Simulation summary

Formula, Case, Method, Remark, Zn 1s XPS binding energy shift (initial-state approximation) referenced to the mean of all Zn sites in the defect-free film [eV], Initial-state Zn 1s core-level binding energy shift relative to the same atom in the defect-free structure [eV]
InGaZnO₄ in the amorphous state, "Zn atom (neighbours O at 1.93, 1.98, 2.07 and 2.14 Å; nearest metal Ga at 3.06 Å; 2.06 Å from the defect) at an O vacancy (charge +2; the missing O was bonded to 1 Ga and 3 Zn; nearest metals Zn at 2.1 Å, Zn at 2.1 Å, Ga at 2.1 Å, Zn at 2.3 Å and Ga at 3.1 Å)", r2SCAN, "not checked against measurements; a learned potential made the glass; without the cell's charged background, about 0.2 eV higher per unit of positive charge; with the core hole its sign may differ", 0.94, 0.55